Simulation summary

With LAK with a full core hole on r2SCAN geometries, we obtain for an O atom (of a hydroxyl; neighbours Ga at 1.88 Å (which has 4 O), In at 2.17 Å (5 O); H at 0.977 Å; 0.98 Å from the defect) at interstitial H (charge +1; as a hydroxyl; nearest metals Ga at 2.3 Å, Zn at 2.5 Å, In at 2.6 Å, Ga at 2.8 Å and Zn at 3.4 Å) in low-density a-InGaZnO4 (ρ = 5.24 g/cm³) (1 eV broadening, energy scale calibrated to ZnO's measured peak) (remark: not checked against measurements; a learned potential made the glass; includes a lasting rearrangement of the glass) an O K-edge absorption cross section at the 1st of 2 peaks of 1.32 Mb and a σ_peak (O K-edge, 2nd of 2 peaks) of 1.12 Mb.